Calculated properties

* tetragonal GeO₂, Rh_Ge, 1 out of 8: r2SCAN+D3(BJ)-ATM substitutional energy 3.17 eV
* Na₄Ag₂PSb [Amm2], S_Sb, 1 out of 4: r2SCAN+D3(BJ)-ATM substitutional energy -0.47 eV